Calculated properties

According to r2SCAN, Ni at the fcc Rh Σ5 (310)[001] symmetric tilt GB (substituting for Rh 1.8 Å from the boundary plane, one solute atom per 0.91 nm²) (remark: this method missed its lab check) has a segregation energy from a substitutional site in bulk Rh (negative if bound) of -0.16 eV.
According to RPBE, interfacial Si in the Rh(111)/bcc-Ta(110) coincidence-lattice supercell (one solute atom per 0.75 nm², matched at 6:5 surface cells, rotated by 19.5°, Ta strained by -0.4% and -2.4%) (remark: not checked against measurements; an idealized interface, with no sites tried inside the Ta) has a segregation energy from a substitutional site in bulk Rh (negative if bound) (most stable site) of -0.08 eV.
According to r2SCAN, Mo at the coincidence interface of Rh(111) with O-terminated α-quartz SiO2(0001) (substituting for Rh 1.0 Å from the interface plane, one solute atom per 0.81 nm², matched at 13:4 surface cells, rotated by 13.9°, SiO2 strained by -1.5% and -1.5%) (remark: not checked against measurements; an idealized interface, with no sites tried inside the SiO2) has a segregation energy from a substitutional site in bulk Rh (negative if bound) of -0.41 eV.
According to r2SCAN, interfacial Mn in the Rh(111)/Ti-TiN(111) coincidence interface (Ti-terminated TiN) (one solute atom per 1.00 nm², matched at 16:13 surface cells, rotated by 13.9°, TiN strained by -0.4% and -0.4%) (remark: not checked against measurements; an idealized interface, with no sites tried inside the TiN) has a segregation energy from a substitutional site in bulk Rh (negative if bound) (most stable site) of -0.04 eV.
According to r2SCAN, interfacial Cl in the Rh(111)/Si3N4(0001) coincidence interface (beta polymorph of Si3N4) (substituting on the most open Rh site, one solute atom per 1.56 nm², matched at 25:3 surface cells, rotated by 30°, Si3N4 strained by 2% and 2%) (remark: not checked against measurements; an idealized interface, with no sites tried inside the Si3N4) has a segregation energy from a substitutional site in bulk Rh (negative if bound) of -2.11 eV.
According to PBEsol, P at the coincidence interface of Rh(111) with Al-terminated α-Al2O3(0001) (one solute atom per 0.75 nm², matched at 3:1 surface cells, rotated by 30°, Al2O3 strained by -2.2% and -2.2%) (remark: not checked against measurements; an idealized interface, with no sites tried inside the Al2O3; the cell's two interfaces act on each other across the thin layer) has a segregation energy from a substitutional site in bulk Rh (negative if bound) (most stable site) of -0.88 eV.
According to r2SCAN, S at the coincidence interface of Rh(111) with Ti(0001) (substituting on the most compressed Rh site, one solute atom per 1.00 nm², matched at 16:13 surface cells, rotated by 13.9°, Ti strained by 1.6% and 1.6%) (remark: not checked against measurements; an idealized interface, with no sites tried inside the Ti; a lower, rearranged form isn't counted) has a segregation energy from a substitutional site in bulk Rh (negative if bound) of -0.35 eV.
According to r2SCAN, Mn at the coincidence-lattice interface between Rh(111) and Si-terminated 3C-SiC(111) (one solute atom per 0.75 nm², matched at 4:3 surface cells, rotated by 30°, SiC strained by 0.7% and 0.7%) (remark: not checked against measurements; an idealized interface, with no sites tried inside the SiC) has a segregation energy from a substitutional site in bulk Rh (negative if bound) (most stable site) of -0.18 eV.
According to rev-vdW-DF2, F at the coincidence interface of Rh(111) with two sheets of graphene (one solute atom per 0.81 nm², matched at 13:16 surface cells, rotated by 13.9°, graphene strained by -1.6% and -1.6%) (remark: not checked against measurements; an idealized interface, with no sites tried inside the graphene) has a segregation energy from a substitutional site in bulk Rh (negative if bound) (most stable site) of -3.06 eV.